First-principles data

We ran DFT (PBEsol) on a CsCl-type GdAl(110) slab (7.6-Å-thick slab) and found that its magnetic moment is 3.73 Bohr magnetons per atom.
We ran HSE06 hybrid DFT on FeNiTi2O6 (R3) and found that its magnetic moment is 0.60 Bohr magnetons per atom.
We ran r2SCAN meta-GGA on Sc2MnRh3 (Cmmm) and found that its magnetic moment is 0.76 Bohr magnetons per atom.
We ran BEEF-vdW on an Ir2Ni8Zn(100) slab (C2/m) (12.2-Å-thick slab) and found that its magnetic moment is 0.48 Bohr magnetons per atom.
When a Mn6Co5Ni(001) slab (Immm) (12.0-Å-thick slab) is calculated with HSE06 hybrid DFT, the magnetic moment is 2.61 Bohr magnetons per atom.
When a GdCuCd(10-10) slab (P-62m) (12.8-Å-thick slab) is calculated with DFT (PBEsol), the magnetic moment is 2.46 Bohr magnetons per atom.
We ran HSE12s on the (10-11) surface of CoNi2Al2 (R-3m) (9.1 Å film) and found that its magnetic moment is 0.62 Bohr magnetons per atom.
When Pd6CoAl2 (Fmmm) is calculated with r2SCAN meta-GGA, the magnetic moment is 0.28 Bohr magnetons per atom.